r²SCAN+rVV10 gives CsCu$_{2}$AuS$_{2}$ (C2/m, monoclinic) a m$_{h}$* (∥ b) of 0.39 m₀, a hole effective mass at 6 degrees from the direction perpendicular to the bc plane of 0.81 m₀ and a m$_{h}$* (6° from c) of 1.7 m₀.